{"formula": "ThCr2Si2-type ScCo₂Si₂", "xc": "r2SCAN+rVV10", "max ν_NQR(⁴⁵Sc) [MHz]": 1.15}
{"formula": "ScFeP", "sg": "Pnma", "xc": "r2SCAN+rVV10", "max ν_NQR(⁴⁵Sc) [MHz]": 1.08}
{"formula": "ScRuSi", "sg": "P-62m", "xc": "r2SCAN+rVV10", "max ν_NQR(⁴⁵Sc) [MHz]": 1.23}
{"formula": "La2ScSi2", "sg": "P4/mbm", "xc": "r2SCAN+rVV10", "max ν_NQR(⁴⁵Sc) [MHz]": 3.98}